According to rVV10, Pt₃S₂Se₄ (P-3m1) has a computed E_g of 0.00 eV.